DFT results

| Compound | Symmetry | Case | Method | Remark | Result |
|---|---|---|---|---|---|
| monoclinic hafnium oxide | #14 | La_Hf-H_i, charge -1, spin 1/2, about C1 symmetry, nucleus: Hf with 7 O at 2.04 to 2.24 Å, 5.64 Å from the atom with the most spin | r²SCAN on HSE06 geometries | this charge is never the stable one | N↑ − N↓ in the atom's Voronoi cell 0.010 electrons |
| bare Mo(110) | - | reaction Mo(NtBu)2(NMe2)2 → Mo(NtBu)2(NMe2)* + NMe2* (Mo(NtBu)2(NMe2)2 = bis(tert-butylimido)bis(dimethylamido)molybdenum) at a full inhibitor layer of 3-hexyne (bound by hexyne → C6H9* + ½ H2; 3.3 per nm²), 1.54 nm² cell | optB88-vdW//r²SCAN+rVV10 | not checked against measurements; from a constrained structure, not a true saddle; its electronic state is in doubt | activation energy from the adsorbed state 3.90 eV |
| polar orthorhombic (Pca21) ZrO2 with Se on 1.56% of the anion sites | - | Zr32O63Se cell at its equilibrium lattice parameters | r²SCAN+rVV10 | not checked against measurements | ε_∞ (mean) 5.21 |
| β-Si3N4(0001) bearing 6.0 NH2 groups and 6.0 NH groups per nm² | - | reaction N-Si(SiCl3)Cl2* + NH3 → N-Si(SiCl3)Cl(NH2)* + HCl (co-reactant's ligand exchange; following N-H* + Si2Cl6 → N-Si(SiCl3)Cl2* + HCl; the grafted Si is bonded to one NH of the surface; SiCl3 = trichlorosilyl), 1.50 nm² supercell | ωB97M-V//r²SCAN+rVV10 with a CCSD(T) cluster correction | not checked against measurements | adsorption energy prior to reaction, negative for binding -0.47 eV; reaction energy ΔE, separated reactants → separated products 0.34 eV; energy of reaction from isolated reactants to adsorbed products, before any product desorbs 0.09 eV; desorption energy of the gaseous product 0.25 eV |
| the gas-phase dissociative electron attachment e⁻ + Co(EtCp)H → Co(EtCp)⁻ + H | - | - | B2GP-PLYP-D3(BJ)//ωB97X-D3(BJ) | not checked against measurements | thermochemical threshold at 0 K 1.88 eV |
| bare (101)-oriented anatase TiO2 substrate | - | ordered monolayer of the carboxylic acid C9H18O2 (R-COOH → RCOO* + H*, R = octyl, H* on a surface anion), 5.17 molecules per square nanometre, with 2 in the computational cell | rev-vdW-DF2 | this kind of calculation missed its lab check; such changes were mostly too negative | surface-dipole contribution to the work function change on coating (vacuum-level step, no band bending) -1.11 eV |
| formation of ZrF3 and SiH3F from ZrF4 and SiH3 via gas-phase abstraction | - | - | CCSD(T)//ωB97X-D3(BJ) | the same calculation in ωB97M-V missed its lab check on transition metals' reaction enthalpies | H(products) − H(reactants) at 298 K 25.5 kJ mol⁻¹ |
| loss of CO from Cr(CO)2 to give Cr(CO) in the gas phase | - | - | PBE0-D3(BJ)//ωB97X-D3(BJ) | not checked against measurements | bond dissociation energy at 0 K 0.73 eV |
| InGaZnO4 (space group R3m) doped with 3.1×10²¹ cm⁻³ La on 25% of the Zn sites | - | periodically doped crystal, Ga and Zn segregated by layer, neutral dopants, cell held at the pristine r2SCAN size and shape, no spin-orbit interaction | LAK on r²SCAN geometries | not checked against measurements | E_F relative to the CB edge (undoped host, equal number of excess electrons, jellium countercharge) 1.961 eV |
| gas-phase reaction Si(CH2SiMe3)F3 → SiF3 + CH2SiMe3 | - | - | PBE0-D3(BJ) | - | length of the Si-C bond to the dissociating ligand before dissociation 1.817 angstrom; total bond order to the leaving ligand (Wiberg-Mayer analysis) 0.88; relaxed force constant of the bond that breaks 337 N/m; net charge on the dissociating ligand in the undissociated reactant from Bader analysis -0.65 e; unrelaxed electronic dissociation energy 471 kJ mol⁻¹ |
| amorphous indium-gallium oxide (1:2 In:Ga) | - | In atom (bonded to 5 O and 1 H; to 6 O without the defect; 1.79 Å from the defect) at an O vacancy holding one H (charge -1; as H on metal; the missing O was bonded to 2 In and 1 Ga; nearest metals Ga at 1.5 Å, In at 2.0 Å, In at 2.4 Å, Ga at 3.0 Å and Ga at 3.4 Å) | DFT (r2SCAN) | not checked against measurements; a learned potential made the glass; metals trap two of the electrons, and in HSE06 such forms are almost never as stable as charge +1; without the cell's charged background, about 0.2 eV higher per unit of positive charge; with the core hole its sign may differ | initial-state In 1s core-level binding energy shift relative to the In average in the defect-free film 0.10 eV; In 1s BE shift (initial state only, same atom, defective minus pristine) -0.20 eV |
| OH-terminated amorphous SiO2 (4.1 OH/nm²) | - | reaction O-H* + O-ZrCl3* → (O)2ZrCl2* + HCl (later ligand exchange; following O-H* + ZrCl4 → O-ZrCl3* + HCl; the grafted Zr is bonded to one O and one OH of the surface), 1.45 nm² supercell | transition-state theory on HSE06-D3(BJ)//r²SCAN+rVV10 | r2SCAN+rVV10 missed its lab check on barriers; a higher saddle may lie on the way; one patch of a glass that a learned potential made; the products lie above the transition state; the saddle may be that of another motion | log₁₀ of the first-order rate constant for barrier crossing at 100 °C, in s⁻¹ 7.2; log₁₀ of the first-order rate constant for barrier crossing at 200 °C, in s⁻¹ 8.4; log₁₀ of the first-order rate constant for barrier crossing at 300 °C, in s⁻¹ 9.1; log₁₀ of the first-order rate constant for barrier crossing at 400 °C, in s⁻¹ 9.7 |